DFT results

crystal, space group, system, theory, remark, result
LuGa2Al4P7, Imm2, at 1 GPa, r2SCAN, -, mh* (harmonic average over directions) 0.525 m₀
PbRuO3, "P21/m, No. 11", -, r2SCAN+D3(BJ), -, mh* (harmonic average over directions) 0.631 m₀
GaBN2, "P-4m2, No. 115", -, TASK, -, mh* (harmonic average over directions) 0.525 m₀
In2ZrI6, R-3, -, r2SCAN+rVV10, doubtful, mh* (harmonic average over directions) 0.712 m₀
GeAs4S7, "P-3m1, No. 164", -, rev-vdW-DF2, doubtful, mh* (harmonic average over directions) 0.479 m₀
BaTeH6, "C2, No. 5", -, r2SCAN, doubtful, mh* (harmonic average over directions) 1.180 m₀
BaSrPBr, "R3m, No. 160", -, N12, doubtful, mh* (harmonic average over directions) 1.656 m₀
Ga3AlN4, "P3m1, No. 156", uniaxial strain ε = +1.6% along [0001], LDA, -, mh* (harmonic average over directions) 0.592 m₀
MgCd3SSe3, "P3m1, No. 156", -, PBEsol, -, mh* (harmonic average over directions) 0.279 m₀; Voigt–Reuss–Hill shear modulus 15.15 GPa; E_VRH 41.46 GPa; elastic stiffness c11 74.30 GPa; elastic stiffness c12 44.92 GPa
Tl2PbMo2O8, "R-3m, No. 166", -, AM05, doubtful, mh* (harmonic average over directions) 1.270 m₀
Hf2MoWO10, "Pm, No. 6", "biaxial ε∥ = -0.5%, (001) plane", PBEsol, doubtful, mh* (harmonic average over directions) 2.565 m₀
Cd3Zn3S2Se4, "P3m1, No. 156", -, PBEsol, -, mh* (harmonic average over directions) 0.258 m₀
SnSi4O9, "C2, No. 5", -, r2SCAN, -, mh* (harmonic average over directions) 2.972 m₀
CdZn3Se3Te, R3m, -, PBEsol, -, mh* (harmonic average over directions) 0.197 m₀
Cd3Be5S4Se4, "P3m1, No. 156", -, r2SCAN, -, mh* (harmonic average over directions) 0.445 m₀
Mo2S2SeTe, "P3m1, No. 156", "biaxial ε∥ = -3%, (0001) plane", LDA, -, mh* (harmonic average over directions) 1.622 m₀; E_strain 28.89 meV/atom; mean in-plane stress σ∥ (positive = tensile) -8.412 GPa